With rev-vdW-DF2//r²SCAN+rVV10, we obtain for the reaction CH3* + H* → CH4(g) (recombinative desorption) at the two atoms of one dimer (Si-CH3 and Si-H) on (2×1)-reconstructed Si(001) slab with the remaining surface sites capped by Cl atoms (lateral cell size 2.36 nm²) (remark: r2SCAN+rVV10 missed its lab check on barriers; the reference surface relaxed to a lower form) a barrier height ΔE‡ of 2.67 eV and a ΔE‡_rev (adsorbed products → TS) of 0.95 eV.

Calculations on the reaction O-SiH2(NHtBu)* + H2O → O-SiH2(OH)* + tBuNH2 (co-reactant's ligand exchange; following O-H* + SiH2(NHtBu)2 → O-SiH2(NHtBu)* + tBuNH2; the grafted Si is bonded to one O of the surface) on amorphous SiO₂ with an areal OH density of 4.1 groups/nm² (lateral cell area of 1.45 nm²) with r²SCAN+rVV10 (remark: this method missed its lab check on barriers; a higher saddle may lie on the way; one patch of a glass that a learned potential made) yield an activation energy with respect to the adsorbed reactant of 0.25 eV, a transition state energy with respect to the isolated reactants of -0.25 eV and an overall reaction barrier, maximum energy rise from any state to a subsequent state, including product desorption of 0.27 eV.

With RPBE//r²SCAN+rVV10, we obtain for the reaction AsH3(g) → AsH2* + H* (dissociative adsorption) at the two atoms of one dimer (bare Ge and bare Ge) on clean Si₀.₅Ge₀.₅(001)-(2×1) surface, pseudomorphically strained to Si (−2.0% strain) (lateral cell area of 2.36 nm²) (remark: r2SCAN+rVV10 missed its lab check on barriers; one random arrangement of the alloy) an activation energy with respect to the adsorbed reactant of 0.79 eV, a transition state energy with respect to the isolated reactants of 0.57 eV and an Ea,rev of 1.54 eV.